GGA-PBEsol gives the (11-20) facet of rhombohedral ZrNbCN [R3m, #160] (film 6.4 angstroms in thickness) a work function of 3.48 eV.
revTPSS predicts that the (11-20) facet of hexagonal ZrBeSi [P6_3/mmc, #194] (film 7.4 angstroms in thickness) has a work function of 4.50 eV.
GGA-PBEsol predicts that the (001) facet of beta-tin silicon [I4_1/amd, #141] (film 5.3 angstroms in thickness) has a work function of 4.17 eV. As measured, Si (Fd-3m) has a work function of 4.85 eV (single crystal, (001) face, 2x1 reconstructed clean surface).
GGA-PBEsol predicts that the (11-20) facet of trigonal PdNi2 [P-3m1, #164] (film 3.9 angstroms in thickness) has a work function of 4.72 eV.
r²SCAN gives a (100) surface slab of LaCoSi (approximately 8 Å thick, indexed in the ordered unit cell, with Ga on the outermost Si sites) a work function of 3.12 eV.
PBE+D3 predicts that a sheet of AgSiF6 [P-1] (1 layer) has a work function of 8.48 eV.
LDA predicts that a (10-10) film of TaMo3N4 (about 7 Å thick, with C for the outermost N) has a work function of 5.04 eV.
BLYP gives the (100) facet of tetragonal FeCoNi [I4mm, #107] (film 3.7 angstroms in thickness) a work function of 3.71 eV.
GGA-PBE gives the (11-20) facet of rhombohedral Li2IrReO6 [R-3, #148] (film 10.3 angstroms in thickness) a work function of 5.56 eV.
GGA-PBE gives the (110) facet of monoclinic Hf6C5 [C2/m, #12] (film 4.7 angstroms in thickness) a work function of 3.09 eV.
GGA-PBEsol predicts that a (001) surface slab of NiSi (nickel monosilicide) (thickness ≈ 11 Å, Pd substituted for the outermost Ni) has a work function of 4.57 eV.
PBE+rVV10L predicts that the (110) surface of FeAl [Pm-3m] (8.1 Å film) has a work function of 4.62 eV.
LDA gives a 2D form of monoclinic NbSSe [Pm, #6] (layer count 2) a work function of 6.15 eV.
GGA-PBE gives the (010) facet of monoclinic Ru2PtNi [C2/m, #12] (film 4.0 angstroms in thickness) a work function of 4.77 eV.
GGA-PBEsol gives the (11-20) facet of trigonal Ge2SiC [P3m1, #156] (film 3.5 angstroms in thickness) a work function of 4.45 eV.
PBE+D3(BJ) gives a 2D form of 1T-PtSSe (layer count 3) (remark: doubtful) a work function of 4.32 eV.
GGA-PBEsol gives the (100) facet of tetragonal lanthanum dicarbide [I4/mmm, #139] (film 3.9 angstroms in thickness) a work function of 3.14 eV.
AM05 predicts that the (010) surface of PdNiSi2 [Pmn21] (10.7 Å film) has a work function of 4.60 eV.
GGA-PBEsol gives the (010) surface of PdSeS [P212121] (11.5 Å film) a work function of 4.64 eV.
GGA-PBEsol predicts that the (10-10) facet of trigonal Hf2TiC3 [P-3m1, #164] (film 11.1 angstroms in thickness) has a work function of 3.63 eV.
GGA-PBEsol predicts that the (100) facet of tetragonal PbSn4 [I-4m2, #119] (film 7.0 angstroms in thickness) has a work function of 4.10 eV.
GGA-PBE gives the (11-20) facet of rhombohedral Li2CuAlAs2 [R3m, #160] (film 6.2 angstroms in thickness) a work function of 3.92 eV.
GGA-PBE predicts that a (111) surface slab of LuGa3 (thickness ≈ 10 Å, Tl substituted for the outermost Ga) has a work function of 3.96 eV.
r²SCAN gives the (11-20) facet of rhombohedral Hf3NbC4 [R-3m, #166] (film 6.5 angstroms in thickness) a work function of 3.36 eV.
GGA-PBE gives the (10-10) facet of NiAs-type PtSb (film 11.0 angstroms in thickness) a work function of 4.48 eV.
GGA-PBEsol gives the (001) facet of bcc tantalum (film 6.6 angstroms in thickness) a work function of 3.94 eV. As measured, it has a work function of 4.15 eV (single crystal, (001) face).
GGA-PBEsol predicts that a (110) surface slab of RhPd (thickness ≈ 8 Å, indexed as {100} in the underlying cubic cell, Ag substituted for the outermost Pd) has a work function of 5.04 eV.
GGA-PBEsol predicts that the (11-20) surface of CoFe [R-3m] (3.7 Å film) has a work function of 4.32 eV.
r²SCAN predicts that the (100) facet of tetragonal FeCoB2 [I-4m2, #119] (film 4.4 angstroms in thickness) (remark: doubtful) has a work function of 4.81 eV.
GGA-PBE gives the (10-10) facet of trigonal HfZr2CN2 [P-3m1, #164] (film 5.6 angstroms in thickness) a work function of 3.63 eV.
GGA-PBEsol predicts that a (0001) film of Al (about 12 Å thick, with Fe for the outermost Al) has a work function of 4.87 eV.
r²SCAN gives the (0001) surface of hcp Cd [P63/mmc] (13.2 Å film) a work function of 3.92 eV. Measurements on Cd (P63/mmc) find a work function of 4.04 eV (approximate, photoelectric threshold).